Simulation summary

Calculations on Pd2Pt2CoNi in P21/m (2 + 2 superlattice) with EAM (force field) yield a shear modulus (Hill average) of 63.96 GPa, a Young's modulus (Hill average) of 175.3 GPa, a Poisson's ratio (Hill average) of 0.371, a longitudinal speed of sound in a polycrystal of 4.589 km/s, a transverse speed of sound in a polycrystal of 2.081 km/s and an elastic Debye temperature of 293.3 K.
With PET-MAD-S 1.6 (machine-learned potential), we obtain for Sc4BC in Imma (1 + 1 superlattice) a shear modulus (Hill average) of 39.26 GPa, a Young's modulus (Hill average) of 95.10 GPa, a highest zone-centre vibration of the computed cell of 513.1 cm⁻¹, a Poisson's ratio (Hill average) of 0.211, a longitudinal speed of sound in a polycrystal of 6.021 km/s and a transverse speed of sound in a polycrystal of 3.644 km/s.
With PET-OMat-S (machine-learned potential), we obtain for V2Cr2GaSnC2 in P3m1 (1 + 1 superlattice) a shear modulus (Hill average) of 81.40 GPa, a Young's modulus (Hill average) of 204.8 GPa, a highest zone-centre vibration of the computed cell of 667.9 cm⁻¹, a Poisson's ratio (Hill average) of 0.258, a longitudinal speed of sound in a polycrystal of 5.984 km/s and a transverse speed of sound in a polycrystal of 3.417 km/s.
Calculations on Hf4CuZnGa2 in R-3m with SevenNet-0 (machine-learned potential) yield a shear modulus (Hill average) of 8.91 GPa, a Young's modulus (Hill average) of 26.10 GPa, an elastic constant C11 of 148.6 GPa, an elastic constant C12 of 114.2 GPa, an elastic constant C13 of 106.0 GPa and an elastic constant C33 of 160.3 GPa.
Calculations on W2IrRh in Pmma (1 + 1 superlattice) with PET-OMat-S (machine-learned potential) yield a shear modulus (Hill average) of 150.6 GPa, a Young's modulus (Hill average) of 386.1 GPa, a Poisson's ratio (Hill average) of 0.282, a longitudinal speed of sound in a polycrystal of 5.210 km/s, a transverse speed of sound in a polycrystal of 2.870 km/s and an elastic Debye temperature of 385.7 K.
With EAM (force field), we obtain for Ta4W2TiAl in P4/mmm (1 + 1 superlattice) (remark: doubtful: it relaxed to a cell whose proportions differ from the given one's by over 8%) a shear modulus (Hill average) of 66.03 GPa, a Young's modulus (Hill average) of 175.5 GPa, an elastic constant C11 of 230.3 GPa, an elastic constant C12 of 135.4 GPa, an elastic constant C13 of 146.5 GPa and an elastic constant C33 of 220.7 GPa.
Calculations on Y2CrFeIn in Pmma (2 + 2 superlattice) with PET-OMat-S (machine-learned potential) yield a shear modulus (Hill average) of 26.97 GPa, a Young's modulus (Hill average) of 70.93 GPa, a Poisson's ratio (Hill average) of 0.315, a longitudinal speed of sound in a polycrystal of 4.029 km/s, a transverse speed of sound in a polycrystal of 2.094 km/s and an elastic Debye temperature of 250.4 K.
Calculations on LaAg2AlPb in I4mm (1 + 1 superlattice) with PET-OMat-S (machine-learned potential) yield a shear modulus (Hill average) of 24.42 GPa, a Young's modulus (Hill average) of 64.84 GPa, a highest zone-centre vibration of the computed cell of 271.8 cm⁻¹, a Poisson's ratio (Hill average) of 0.328, a longitudinal speed of sound in a polycrystal of 3.426 km/s and a transverse speed of sound in a polycrystal of 1.734 km/s.
Calculations on ZrTiNb4Cd2 in P-4m2 (1 + 1 superlattice) with SevenNet-l3i5 (machine-learned potential) yield a shear modulus (Hill average) of 23.52 GPa, a Young's modulus (Hill average) of 66.88 GPa, a highest zone-centre vibration of the computed cell of 221.5 cm⁻¹, a Poisson's ratio (Hill average) of 0.422, a longitudinal speed of sound in a polycrystal of 4.679 km/s and a transverse speed of sound in a polycrystal of 1.722 km/s.
With DFT (r2SCAN), we obtain for TiRhCu2Ni2 in P-4m2 (2 + 2 superlattice) a shear modulus (Hill average) of 93.76 GPa, a Young's modulus (Hill average) of 244.4 GPa, a Poisson's ratio (Hill average) of 0.303, a longitudinal speed of sound in a polycrystal of 6.062 km/s, a transverse speed of sound in a polycrystal of 3.222 km/s and an elastic Debye temperature of 466.8 K.
With PET-OMat-S (machine-learned potential), we obtain for MnRuAs2P2 in P2 (2 + 2 superlattice) a shear modulus (Hill average) of 91.72 GPa, a Young's modulus (Hill average) of 229.8 GPa, a Poisson's ratio (Hill average) of 0.253, a longitudinal speed of sound in a polycrystal of 6.442 km/s, a transverse speed of sound in a polycrystal of 3.706 km/s and an elastic Debye temperature of 494.2 K.
Calculations on Pb2SeS in P4/mmm (3 + 3 superlattice) with DFT-PBEsol yield a shear modulus (Hill average) of 31.43 GPa, a Young's modulus (Hill average) of 79.53 GPa, a Poisson's ratio (Hill average) of 0.265, a longitudinal speed of sound in a polycrystal of 3.496 km/s, a transverse speed of sound in a polycrystal of 1.975 km/s and an elastic Debye temperature of 217.8 K.
Calculations on Ir2SiGeP2 in Pm (2 + 2 superlattice) with PET-OMAD-S (machine-learned potential) yield a shear modulus (Hill average) of 112.8 GPa, a Young's modulus (Hill average) of 281.0 GPa, a Poisson's ratio (Hill average) of 0.245, a longitudinal speed of sound in a polycrystal of 5.804 km/s, a transverse speed of sound in a polycrystal of 3.373 km/s and an elastic Debye temperature of 449.1 K.
Calculations on TaCoNiAl in P3m1 (3 + 3 superlattice) with PET-OMat-S (machine-learned potential) yield a shear modulus (Hill average) of 51.20 GPa, a Young's modulus (Hill average) of 141.2 GPa, a Poisson's ratio (Hill average) of 0.379, a longitudinal speed of sound in a polycrystal of 5.079 km/s, a transverse speed of sound in a polycrystal of 2.240 km/s and an elastic Debye temperature of 318.2 K.
With PET-OMat-S (machine-learned potential), we obtain for AgAuZnGeTe4 in P2 (2 + 2 superlattice) a shear modulus (Hill average) of 16.07 GPa, a Young's modulus (Hill average) of 42.87 GPa, a Poisson's ratio (Hill average) of 0.334, a longitudinal speed of sound in a polycrystal of 3.187 km/s, a transverse speed of sound in a polycrystal of 1.592 km/s and an elastic Debye temperature of 168.9 K.
Calculations on VPd2Pt2 in P4/m (1 + 1 superlattice) with PET-OMat-S (machine-learned potential) yield a shear modulus (Hill average) of 75.50 GPa, a Young's modulus (Hill average) of 202.1 GPa, a Poisson's ratio (Hill average) of 0.338, a longitudinal speed of sound in a polycrystal of 4.598 km/s, a transverse speed of sound in a polycrystal of 2.275 km/s and an elastic Debye temperature of 309.1 K.
With PET-OMat-S (machine-learned potential), we obtain for Ni2Sn2Al in P-3m1 a shear modulus (Hill average) of 26.27 GPa, a Young's modulus (Hill average) of 71.50 GPa, an elastic constant C11 of 147.8 GPa, an elastic constant C12 of 73.46 GPa, an elastic constant C13 of 67.71 GPa and an elastic constant C33 of 89.32 GPa.
Calculations on TaNb2In in P2/c (2 + 2 superlattice) with SevenNet-l3i5 (machine-learned potential) yield a shear modulus (Hill average) of 36.78 GPa, a Young's modulus (Hill average) of 101.6 GPa, a Poisson's ratio (Hill average) of 0.381, a longitudinal speed of sound in a polycrystal of 4.356 km/s, a transverse speed of sound in a polycrystal of 1.908 km/s and an elastic Debye temperature of 237.1 K.
With DFT-PBEsol, we obtain for SrCaAg2P2 in P-3m1 a shear modulus (Hill average) of 40.10 GPa, a Young's modulus (Hill average) of 100.3 GPa, an elastic constant C11 of 157.8 GPa, an elastic constant C12 of 61.89 GPa, an elastic constant C13 of 32.78 GPa and an elastic constant C33 of 80.01 GPa.
With GFN1-xTB (tight binding), we obtain for Ga4P2SbAs in Cm (1 + 1 superlattice) a shear modulus (Hill average) of 31.38 GPa, a Young's modulus (Hill average) of 80.61 GPa, a highest zone-centre vibration of the computed cell of 306.2 cm⁻¹, a Poisson's ratio (Hill average) of 0.284, a Vickers hardness (empirical estimate) of 4.738 GPa and a longitudinal speed of sound in a polycrystal of 4.763 km/s.
With MACE-MPA-0 (machine-learned potential), we obtain for MoFe3Co in Cm a shear modulus (Hill average) of 66.60 GPa, a Young's modulus (Hill average) of 179.6 GPa, a Poisson's ratio (Hill average) of 0.348, a longitudinal speed of sound in a polycrystal of 5.737 km/s, a transverse speed of sound in a polycrystal of 2.768 km/s and an elastic Debye temperature of 401.1 K.
Calculations on GaNbO4 in P2/c with MACE-MPA-0 (machine-learned potential) yield a shear modulus (Hill average) of 61.66 GPa, a Young's modulus (Hill average) of 165.6 GPa, a highest zone-centre vibration of the computed cell of 778.0 cm⁻¹, a Poisson's ratio (Hill average) of 0.343, a longitudinal speed of sound in a polycrystal of 6.763 km/s and a transverse speed of sound in a polycrystal of 3.306 km/s.
With PET-OMat-S+D3(BJ) (machine-learned potential), we obtain for MgHgCd2Se4 in I-4 (1 + 1 superlattice) a shear modulus (Hill average) of 14.21 GPa, a Young's modulus (Hill average) of 38.87 GPa, a highest zone-centre vibration of the computed cell of 282.1 cm⁻¹, a Poisson's ratio (Hill average) of 0.368, a longitudinal speed of sound in a polycrystal of 3.468 km/s and a transverse speed of sound in a polycrystal of 1.587 km/s.
With MACE-MPA-0 (machine-learned potential), we obtain for Co3Ru3Al5Ge in Cmm2 (1 + 1 superlattice) a shear modulus (Hill average) of 111.9 GPa, a Young's modulus (Hill average) of 281.9 GPa, a highest zone-centre vibration of the computed cell of 353.6 cm⁻¹, a Poisson's ratio (Hill average) of 0.260, a longitudinal speed of sound in a polycrystal of 6.778 km/s and a transverse speed of sound in a polycrystal of 3.861 km/s.
With MACE-MPA-0 (machine-learned potential), we obtain for Co2PtPdCuSi in Pmm2 (1 + 1 superlattice) a shear modulus (Hill average) of 30.83 GPa, a Young's modulus (Hill average) of 86.19 GPa, a highest zone-centre vibration of the computed cell of 343.4 cm⁻¹, a Poisson's ratio (Hill average) of 0.398, a longitudinal speed of sound in a polycrystal of 4.335 km/s and a transverse speed of sound in a polycrystal of 1.785 km/s.
Calculations on LiCuAl2Se2S2 in C2 (1 + 1 superlattice) with PET-OMat-S (machine-learned potential) yield a shear modulus (Hill average) of 26.23 GPa, a Young's modulus (Hill average) of 68.08 GPa, a highest zone-centre vibration of the computed cell of 411.1 cm⁻¹, a Poisson's ratio (Hill average) of 0.297, a longitudinal speed of sound in a polycrystal of 5.143 km/s and a transverse speed of sound in a polycrystal of 2.761 km/s.
Calculations on WNiRh in C2/m (2 + 2 superlattice) with SevenNet-0 (machine-learned potential) yield a shear modulus (Hill average) of 59.97 GPa, a Young's modulus (Hill average) of 167.8 GPa, a Poisson's ratio (Hill average) of 0.400, a longitudinal speed of sound in a polycrystal of 5.078 km/s, a transverse speed of sound in a polycrystal of 2.077 km/s and an elastic Debye temperature of 292.1 K.
With SevenNet-0 (machine-learned potential), we obtain for TbYCuInC in Pmmm (1 + 1 superlattice) a shear modulus (Hill average) of 29.37 GPa, a Young's modulus (Hill average) of 78.89 GPa, a highest zone-centre vibration of the computed cell of 754.2 cm⁻¹, a Poisson's ratio (Hill average) of 0.343, a longitudinal speed of sound in a polycrystal of 4.156 km/s and a transverse speed of sound in a polycrystal of 2.030 km/s.
With MACE-MPA-0 (machine-learned potential), we obtain for HoOH in F-43m a shear modulus (Hill average) of 71.94 GPa, a Young's modulus (Hill average) of 184.1 GPa, an elastic constant C11 of 235.1 GPa, an elastic constant C12 of 90.97 GPa, an elastic constant C44 of 71.86 GPa and a Poisson's ratio (Hill average) of 0.279.
With SevenNet-l3i5 (machine-learned potential), we obtain for Fe2CuCo2NiCd2 in P-4m2 (remark: doubtful: it relaxed to a cell whose proportions differ from the given one's by over 8%) a shear modulus (Hill average) of 22.85 GPa, a Young's modulus (Hill average) of 64.77 GPa, an elastic constant C11 of 169.6 GPa, an elastic constant C12 of 95.36 GPa, an elastic constant C13 of 138.5 GPa and an elastic constant C33 of 149.3 GPa.
Calculations on Ag2AsPSe2 in P21/m (1 + 1 superlattice) with PET-MAD-S 1.6 (machine-learned potential) yield a shear modulus (Hill average) of 9.36 GPa, a Young's modulus (Hill average) of 26.28 GPa, a highest zone-centre vibration of the computed cell of 396.2 cm⁻¹, a Poisson's ratio (Hill average) of 0.405, a longitudinal speed of sound in a polycrystal of 3.266 km/s and a transverse speed of sound in a polycrystal of 1.308 km/s.
With PET-MAD-S 1.6 (machine-learned potential), we obtain for Ti3Ag3Pt2 in R-3m (1 + 1 superlattice) a shear modulus (Hill average) of 38.59 GPa, a Young's modulus (Hill average) of 106.2 GPa, a Poisson's ratio (Hill average) of 0.377, a longitudinal speed of sound in a polycrystal of 4.199 km/s, a transverse speed of sound in a polycrystal of 1.869 km/s and an elastic Debye temperature of 248.6 K.